First-principles data

| Compound | Symmetry | System | Theory | Result |
|---|---|---|---|---|
| Co₃Sn₂ (101) surface | Pnma, #62 | Sn-terminated, with Co₂Sn beneath | r²SCAN | displacement of surface tin atoms away from the middle of the slab 0.03 angstrom |
| laihunite (Fe₃O₈Si₂) | - | (101) surface plane, O-terminated, with O and SiO₂ beneath | r2SCAN+U | displacement of surface oxygen atoms away from the middle of the slab 0.11 angstrom |